Within DFT (r2SCAN), the (131) surface of Ca5YGe3 (Cccm) is found to have a work function of 2.0 eV.

a tetragonal diiron boride(103) slab was studied in DFT (r2SCAN), where its work function equals 4.4 eV. Experiment gives Fe2B (I4/mcm) a work function of 3.3 eV.

The (101) surface of WGe2 (I4/mmm) was studied in DFT (r2SCAN), where its work function equals 4.9 eV.

The (001) surface of Sr2Y2Sc6In4O3 (I4/mmm) was studied in DFT (r2SCAN), where its work function equals 2.2 eV.

a Be4N7Nb4(0001) slab (P63/m) was studied in DFT (r2SCAN), where its work function equals 3.5 eV.

Within r2SCAN+rVV10, the (101) surface of AuO2 (Pnma) is found to have a work function of 6.8 eV.

Within DFT (r2SCAN), an Al2Ge2Y(01-12) slab (P-3m1) is found to have a work function of 4.2 eV.

Within DFT (r2SCAN), a N5Nb4(001) slab (I4/m) is found to have a work function of 3.2 eV.

Within r2SCAN+rVV10, an AuCs2H2(0001) slab (R-3m) is found to have a work function of 2.1 eV.

Within DFT (r2SCAN), a FeRh3Zn2(10-13) slab (P-3m1) is found to have a work function of 4.7 eV.

Within DFT (r2SCAN), a BaGaO3ScSnSr(201) slab (P4/nmm) is found to have a work function of 2.7 eV.

The (10-14) surface of CaLaSb2 (R-3m) was studied in DFT (r2SCAN), where its work function equals 4.5 eV.

Within DFT (r2SCAN), a CSi3Y5(0001) slab (P63/mcm) is found to have a work function of 2.5 eV.

Within DFT (r2SCAN), a Heusler Rh2SnTi(331) slab is found to have a work function of 3.9 eV.

a Te2Tl(101) slab (I4/mcm) was studied in DFT (r2SCAN), where its work function equals 4.6 eV.

Within DFT (r2SCAN), the (011) surface of Th2Tc2CoNiSi4 (Ibam) is found to have a work function of 4.1 eV.

Within DFT (r2SCAN), an As2MgZr(100) slab (I41/amd) is found to have a work function of 4.7 eV.

a B2Ru2Th(101) slab (Fddd) was studied in DFT (r2SCAN), where its work function equals 4.0 eV.

a Rh3Y(10-12) slab (P63/mmc) was studied in DFT (r2SCAN), where its work function equals 3.8 eV.

a La2Si(312) slab (I4/mcm) was studied in DFT (r2SCAN), where its work function equals 2.5 eV.

Within DFT (r2SCAN), the (010) surface of beta-ZrSi (Cmcm) is found to have a work function of 3.1 eV.

a BiPd(11-20) slab (P63/mmc) was studied in r2SCAN+rVV10, where its work function equals 4.4 eV.

a Mg4Ru12W13(110) slab (I-43m) was studied in DFT (r2SCAN), where its work function equals 4.4 eV.

an AlNi2Si(10-12) slab (P63/mmc) (no spin) was studied in DFT (r2SCAN), where its work function equals 4.5 eV.